Computed values

indium fluoride (InF₃) (space group R3̄c, no. 167) by PBE0 → computed least direct gap 7.08 eV, density 4.34 g/cm³; vs measured: band gap 8.2 eV, density 4.39 g/cm³ (hexagonal, 298 K)
KBiHfS₄ (space group Pmma, no. 51) by r2SCAN+rVV10 → volume 28.4 Å³/atom